formula  system  functional  remark  net growth per cycle (GPC) of Nb at 300 °C [atoms/nm²]  net growth per cycle (GPC) of Si at 300 °C [atoms/nm²]
thermal AB-cycle ALD of NbSi2 (A = NbBr5, B = SiH3CH3) on Si-terminated NbSi2(10-12)  doses: 10 Pa for 2 s then 100 Pa for 10 s, with 5 s purges  a mean-field microkinetic model on RPBE//rev-vdW-DF2 (worse than guessing on published processes)  this model missed its lab check; some by-products' volatility is assumed; saturation is unsure, as dense layers rebuild the surface; etching, with solid C favoured; that may be false, as this functional puts deposition too far uphill  -2.4  -4.7